First-principles data

LaRhPdGa2 [P4/nmm], (100) surface, 8.7 Å film
functional: GGA-PBEsol
surface energy per unit area: 1.38 J/m²

tetragonal MgTi$_2$Mo [P4/mmm]
functional: r²SCAN
lattice constant a: 3.246 Å
cell parameter along the c axis: 6.725 Å
calculated density: 5.063 g/cm3
average nearest-neighbor distance: 2.774 Å
shortest interatomic distance d$_{min}$: 2.695 Å